Calculations on the (011) surface of NbCr2C2 in Cmcm with r2SCAN yield an E_vac − EF of 4.15 eV.
Calculations on tetragonal Zn2SiO3Se in I4/mmm, tetragonal with r2SCAN+rVV10 yield a calculated direct gap Eg^dir of 2.83 eV.
Calculations on K4CaAl2H12 in R-3m with HSE06 yield a calculated band gap Eg of 4.00 eV.
Calculations on orthorhombic Ca2PdSi (calcium palladium silicide) in Pmc21, orthorhombic (spin-paired calculation) with r2SCAN yield a cell volume per atom of 24.7 Å³ per atom.
Calculations on triclinic CuPt2ScO6 (copper platinum scandium oxide) in P-1, triclinic with r2SCAN (remark: the magnetic order is undecided) yield a net spin moment of 0.01 μ_B/atom.
Calculations on tetragonal CuCo3O4 (copper cobalt oxide) in P-4m2, tetragonal with r2SCAN+U yield a cell volume per atom of 11.6 Å³ per atom.
With r2SCAN, we obtain for rhombohedral intermetallic Fe5CoPt2 in R-3m, rhombohedral a modulus of rigidity of 64.4 GPa and an E of 174 GPa.
With r2SCAN, we obtain for orthorhombic intermetallic Ti2Nb3Fe10Sn5 in Immm, orthorhombic a cell volume per atom of 14.7 Å³ per atom.
As measured, CuAlS2 (chalcopyrite, I-42d) has a band gap of 3.5 eV (298 K) and a density of 3.47 g/cm³. Calculations on orthorhombic CuAlS2 (copper aluminum sulfide) in Pna21, orthorhombic with HSE06 yield a calculated direct gap Eg^dir of 3.30 eV and a ρ of 3.43 g cm⁻³.
With r2SCAN+rVV10, we obtain for trigonal CuCoCr2Te6 (copper cobalt chromium telluride) in P3m1, trigonal (remark: the magnetic order is undecided) a site magnetic moment (max.) of 3.06 μ_B, a spontaneous magnetization of 0.26 T, an absolute DOS spin polarization at EF of 16 % and an energy advantage of parallel spin alignment over the best alternative arrangement of 0.0 meV per magnetic atom.
Calculations on monoclinic TiAuP (titanium gold phosphide) in P21/m, monoclinic with r2SCAN+rVV10 yield a net spin moment of 0.00 μ_B/atom.
Calculations on tetragonal Ti2VRu6Ge3 (titanium vanadium ruthenium germanide) in I4/mmm, tetragonal with PBEsol (remark: the magnetic order is undecided) yield a site magnetic moment (max.) of 0.89 μ_B, a spontaneous magnetization of 0.00 T, an absolute DOS spin polarization at EF of 0.00 % and an energy advantage of parallel spin alignment over the best alternative arrangement of -1 meV per magnetic atom.
Calculations on cubic Fr2RbSb (francium rubidium antimonide) in F-43m, cubic with r2SCAN+rVV10 yield a net spin moment of 0.00 μ_B/atom.
Calculations on rhombohedral BaCa2MnPHF4 in R3m, rhombohedral with r2SCAN yield a bulk modulus B0 of 64 GPa.
Calculations on trigonal SrAs2O6(20-21) surface in P-31m, trigonal with r2SCAN+rVV10 yield a surface energy of 1.03 J m-2.
Calculations on SrPrInSnO6 in Pc with HSE06 (remark: 4f levels left out) yield a calculated band gap Eg of 4.14 eV.